{"compound": "(11-20)-oriented CoAg3Al3 surface", "space_group": "R3m, no. 160", "system": "d_slab = 7.1 Å", "method": "r²SCAN", "remark": "doubtful: the cells may differ in a second way, such as a distortion that only some of them made, so their differences needn't come from the stated change", "average nearest-neighbor distance [Å]": 2.554}
{"compound": "Pb3Mn3P2TeO14", "space_group": "P321, no. 150", "system": "substitutional Si on the P site, 1-in-4 replacement", "method": "PBEsol", "remark": "not the ground state", "cell spin magnetic moment [μ_B]": 29, "largest single-site spin moment (m_max) [μ_B]": 4.078}
{"compound": "Ag3TaSSe3", "space_group": "R3m, no. 160", "system": "neutral Ag self-interstitial, vs. pure elements, 32 atoms/cell", "method": "HSE06", "remark": "doubtful: it includes the strain energy of another functional's geometry", "E_f [eV]": 1.77}
{"compound": "(100)-oriented Pt6Ni5Al surface", "space_group": "C2/m, no. 12", "system": "d_slab = 6.5 Å", "method": "HSE06", "electronic density of states near the Fermi level (within about 0.2 eV) [states/eV per atom]": 0.311, "DOS spin polarization near E_F [%]": 4.52, "largest single-site spin moment (m_max) [μ_B]": 1.346}
{"compound": "Sc4IrPt2Zn", "space_group": "R-3m, no. 166", "system": "neutral Pt-on-Ir antisite, vs. pure elements, 32 atoms/cell", "method": "PBEsol", "E_f [eV]": -0.40}
{"compound": "(110)-oriented InAu2Sb surface", "space_group": "P4/mmm, no. 123", "system": "d_slab = 11.2 Å", "method": "r²SCAN", "electronic density of states near the Fermi level (within about 0.2 eV) [states/eV per atom]": 0.376}
{"compound": "(001)-oriented HfNbSn surface", "space_group": "I4/mmm, no. 139", "system": "d_slab = 7.6 Å", "method": "PBEsol", "electronic density of states near the Fermi level (within about 0.2 eV) [states/eV per atom]": 0.611}
{"compound": "NaBi2", "space_group": "Fd-3m, no. 227", "method": "PBEsol", "remark": "doubtful", "electronic density of states near the Fermi level (within about 0.4 eV) [states/eV per atom]": 0.294}
{"compound": "Ba4AgIn", "space_group": "P4/mmm", "system": "(101) surface, 15.9 Å film", "method": "PET-OMat-S (machine-learned potential)", "surface energy [J/m²]": 0.33}
{"compound": "Hf5MnRh4", "space_group": "P4/mmm, no. 123", "method": "LDA", "remark": "doubtful", "electronic density of states near the Fermi level (within about 0.2 eV) [states/eV per atom]": 0.764}
{"compound": "Ni3PtCu12", "space_group": "Im-3m, no. 229", "method": "BEEF-vdW", "remark": "doubtful: it includes the strain energy of another functional's geometry", "alloy formation enthalpy from the Pm-3m parent compounds PtCu3 and NiCu3 [meV per atom]": 5.394}
{"compound": "Al4AsSb3", "space_group": "I-42m, no. 121", "system": "neutral As-on-Al antisite (site 2 of 2), vs. pure elements, 32 atoms/cell", "method": "PET-OMat-S+D3(BJ) (machine-learned potential)", "E_f [eV]": 1.34}
{"compound": "Cu2SnCl6", "space_group": "R3, no. 146", "method": "optPBE-vdW", "calculated largest gap near E_F [eV]": 2.493, "calculated energy separation between the highest filled and lowest empty states [eV]": 0.460}
{"compound": "(10-10)-oriented B8 AlP surface", "system": "d_slab = 15.5 Å", "method": "HSE06", "work function Φ [eV]": 6.11}
{"compound": "PdNi2Si2", "space_group": "P4/mbm, no. 127", "system": "neutral Ni monovacancy, vs. pure elements, 30 atoms/cell", "method": "HSE06", "remark": "doubtful: it includes the strain energy of another functional's geometry", "E_f [eV]": 1.35}
{"compound": "(100)-oriented AlZrTaO6 surface", "space_group": "P4_2nm, no. 102", "system": "d_slab = 9.3 Å", "method": "r²SCAN", "surface energy [J/m²]": 1.34}
{"compound": "Cs2AgFeCl6", "space_group": "Fm-3m", "method": "PBEsol", "remark": "not the ground state", "V/N [Å3/atom]": 25.7}
{"compound": "(110)-oriented MgSnSb2 surface", "space_group": "I-42d, no. 122", "system": "d_slab = 4.6 Å", "method": "HSE06", "electron affinity [eV]": 4.10}
{"compound": "HfPtGe", "space_group": "P31m, no. 157", "method": "MN15-L", "electronic density of states near the Fermi level (within about 0.4 eV) [states/eV per atom]": 0.380}
{"compound": "HfZrTi2Se8", "system": "two-dimensional crystal", "method": "PBEsol", "enthalpy of mixing from the two-dimensional end members HfTiSe4 and ZrTiSe4 of the same structure type [meV per atom]": 0.117}
{"compound": "ZrB2", "space_group": "P-3m1, no. 164", "system": "substitutional Pd on the Zr site, 1-in-18 replacement", "method": "PBEsol", "energy of substitution [eV]": 5.20}
{"compound": "Hf3MoC2Si2", "space_group": "P3m1, no. 156", "system": "neutral Hf monovacancy (site 3 of 3), vs. pure elements, 32 atoms/cell", "method": "PET-MAD-S 1.6 (machine-learned potential)", "E_f [eV]": 3.80}
{"compound": "Ta5BGe3", "space_group": "P6_3/mcm, no. 193", "system": "neutral Ge monovacancy, supercell of 36 atoms", "method": "r²SCAN", "average outward relaxation of the first-neighbor shell around the defect [Å]": -0.043, "maximum host-atom displacement [Å]": 0.101}
{"compound": "Zr3AlC2 MAX phase", "system": "substitutional Pd on the Al site, 1-in-6 replacement", "method": "HSE12", "electronic density of states near the Fermi level (within about 0.4 eV) [states/eV per atom]": 0.235}